Sn2GeS2Se4 (space group C2/m), sheet, 1 layer
functional: r2SCAN+D3(BJ)-ATM
E_form: -0.32 eV/atom

Eu4NiPtCu2Al8 (space group Cm)
functional: PBEsol
E_form: -0.54 eV/atom

CuIn₂AsTe₂ (space group I-4m2)
functional: PBEsol
E_form: -0.21 eV/atom

ordered WS₁.₄Se₀.₆ (space group Cm)
functional: LDA
remark: doubtful: it includes the strain energy of another functional's geometry
E_form: -0.91 eV/atom